{"compound": "Sb₂S₃", "space_group": "No. 62", "measured": "smallest direct gap 1.72 eV (single crystal, direct, optical absorption)", "method": "BLYP+D3(BJ)", "calculated smallest direct gap [eV]": 1.289}
{"compound": "CdHg₂SeTe₂", "space_group": "No. 156", "system": "[11̄00]–[112̄0] shear strain: +1.8%", "method": "DFT-HSE06", "remark": "doubtful: the gap is so narrow that the bands may be crossed or inverted", "calculated smallest direct gap [eV]": 0.150}
{"compound": "GaP", "measured": "smallest direct gap 2.9 eV (300 K)", "method": "vdW-DF-C09", "calculated smallest direct gap [eV]": 1.721}
{"compound": "ordered Sc₀.₅Al₀.₅N", "space_group": "No. 156", "system": "fixed GaAlN₂ cell", "method": "r2SCANh+SOC", "calculated smallest direct gap [eV]": 4.177}
{"compound": "BiSbTe3", "space_group": "R3m", "system": "-3% uniaxial strain along [11-20]", "method": "PBE+D3(BJ)", "remark": "doubtful: the gap is so narrow that the bands may be crossed or inverted", "calculated smallest direct gap [eV]": 0.031}
{"compound": "Zr2N2ClBr", "space_group": "Pmm2", "method": "PBEsol0", "calculated smallest direct gap [eV]": 3.534}
{"compound": "SrSe", "space_group": "No. 225", "system": "fixed CaSe cell", "measured": "unstrained SrSe (NaCl type, Fm-3m): smallest direct gap 4.47 eV (single crystal, 2 K, direct gap at X point)", "method": "HSE06@PBE", "calculated smallest direct gap [eV]": 3.406}
{"compound": "β-NaS", "space_group": "P63/mmc", "method": "LDA (VWN)", "calculated smallest direct gap [eV]": 1.063}